Calculated properties

Fr2Ga3 in Fmmm, In substituting for Ga (5-fold site), 1 in 18 by r2SCAN+D3(BJ)+SOC (remark: doubtful: it includes the strain energy of another functional's geometry) => substitutional energy 0.03 eV